First-principles data

RbTaSBr₄ (C2) was studied in r²SCAN+D3(BJ), where its effective mass of electrons equals 1.24 m_0.